Computed values

clean Mo(110), ordered monolayer of the phosphonic acid C6H7O3P (R-PO(OH)2 → RPO3* + H2, R = phenyl), Γ = 4.77 molecules nm⁻², 2/cell by BEEF-vdW on rev-vdW-DF2 geometries (remark: not checked against measurements) -> per-molecule reaction energy ΔEr (from the uncoated surface and gaseous reactant, ΔEr < 0 favorable) -2.67 eV, work function of the bare surface 4.80 eV
clean α-Al2O3(0001) surface, ordered monolayer of the sulfonic acid C18H38O3S (R-SO3H → RSO3* + H*, R = octadecyl, H* on a surface anion), Γ = 3.41 molecules nm⁻², 2/cell by rev-vdW-DF2 (remark: not checked against measurements) -> per-molecule reaction energy ΔEr (from the uncoated surface and gaseous reactant, ΔEr < 0 favorable) -4.36 eV, ΔE_rxn per unit area (vs uncoated surface + gas, negative if exothermic) -14.8 eV/nm²
bare Cu(100), ordered monolayer of the phosphonic acid C18H39O3P (R-PO(OH)2 → RPO3* + H2, R = octadecyl), 5.26 molecules per nm², 2 per cell by rev-vdW-DF2 (remark: not checked against measurements) -> per-molecule reaction energy ΔEr (from the uncoated surface and gaseous reactant, ΔEr < 0 favorable) -1.79 eV, ΔE_rxn per unit area (vs uncoated surface + gas, negative if exothermic) -9.4 eV/nm², work function of the bare surface 4.82 eV
bare rutile TiO2(110), ordered monolayer of the phosphonic acid C12H27O3P (R-PO(OH)2 → RPO3H* + H*, R = dodecyl, H* on a surface anion), Γ = 3.49 molecules nm⁻², 2/cell by rev-vdW-DF2 (remark: not checked against measurements; sensitive to the slab's thickness; protons moved, so the layer isn't quite the equation's product) -> per-molecule reaction energy ΔEr (from the uncoated surface and gaseous reactant, ΔEr < 0 favorable) -3.28 eV, ΔE_rxn per unit area (vs uncoated surface + gas, negative if exothermic) -11.4 eV/nm²
bare W(110), ordered monolayer of the phosphonic acid C6H7O3P (R-PO(OH)2 → RPO3* + H2, R = phenyl), 4.04 molecules per nm², 2 per cell by rev-vdW-DF2 (remark: not checked against measurements) -> per-molecule reaction energy ΔEr (from the uncoated surface and gaseous reactant, ΔEr < 0 favorable) -3.76 eV, ΔE_rxn per unit area (vs uncoated surface + gas, negative if exothermic) -15.2 eV/nm², work function of the bare surface 5.07 eV
adsorbate-free monoclinic HfO2(-111) surface, ordered monolayer of the thiol C6HF5S (R-SH → RS* + H*, R = pentafluorophenyl, H* on a surface anion), Γ = 2.29 molecules nm⁻², 1/cell by rev-vdW-DF2 (remark: not checked against measurements) -> per-molecule reaction energy ΔEr (from the uncoated surface and gaseous reactant, ΔEr < 0 favorable) -2.07 eV, ΔE_rxn per unit area (vs uncoated surface + gas, negative if exothermic) -4.8 eV/nm²
H–Si(111) (one H on each surface Si), ordered monolayer of the alkyne C8H6 (Si-H* + R-C≡CH → Si-CH=CHR*, R = phenyl), Γ = 3.91 molecules nm⁻², 2/cell by r2SCAN+rVV10 on rev-vdW-DF2 geometries (remark: not checked against measurements) -> per-molecule reaction energy ΔEr (from the uncoated surface and gaseous reactant, ΔEr < 0 favorable) -2.58 eV
uncoated Cu2O(111) substrate, ordered monolayer of the sulfonic acid C6H6O3S (R-SO3H → RSO3* + H*, R = phenyl, H* on a surface anion), Γ = 4.84 molecules nm⁻², 3/cell by optB88-vdW on rev-vdW-DF2 geometries (remark: not checked against measurements; a non-stoichiometric surface may be more stable; not every molecule is bonded to the surface; protons moved, so the layer isn't quite the equation's product; includes a rearrangement of the surface) -> per-molecule reaction energy ΔEr (from the uncoated surface and gaseous reactant, ΔEr < 0 favorable) -2.05 eV
α-quartz SiO2(0001) with 9.7 geminal silanols per nm², ordered monolayer of the silanetriol C11H24O3Si (O-H* + R-Si(OH)3 → O-Si(OH)2R* + H2O, R = undec-10-enyl), 3.25 molecules per nm², 2 per cell by BEEF-vdW on rev-vdW-DF2 geometries (remark: not checked against measurements; the silanes aren't cross-linked; includes a rearrangement of the surface) -> per-molecule reaction energy ΔEr (from the uncoated surface and gaseous reactant, ΔEr < 0 favorable) -0.84 eV
bare TiN(100), ordered monolayer of the carboxylic acid C13H26O2 (R-COOH → RCOO* + ½ H2, R = dodecyl), 3.74 molecules per nm², 1 per cell by optB88-vdW on rev-vdW-DF2 geometries (remark: not checked against measurements) -> per-molecule reaction energy ΔEr (from the uncoated surface and gaseous reactant, ΔEr < 0 favorable) -3.79 eV
clean Co(0001), ordered monolayer of the amine C18H39N (R-NH2 → RNH2*, R = octadecyl), Γ = 3.81 molecules nm⁻², 1/cell by BEEF-vdW on rev-vdW-DF2 geometries (remark: not checked against measurements) -> per-molecule reaction energy ΔEr (from the uncoated surface and gaseous reactant, ΔEr < 0 favorable) -1.18 eV, work function of the bare surface 5.13 eV
bare Ru(0001), ordered monolayer of the carboxylic acid C5H10O2 (R-COOH → RCOO* + ½ H2, R = butyl), 5.29 molecules per nm², 1 per cell by rev-vdW-DF2 (remark: not checked against measurements) -> per-molecule reaction energy ΔEr (from the uncoated surface and gaseous reactant, ΔEr < 0 favorable) -1.56 eV, ΔE_rxn per unit area (vs uncoated surface + gas, negative if exothermic) -8.3 eV/nm², work function of the bare surface 5.34 eV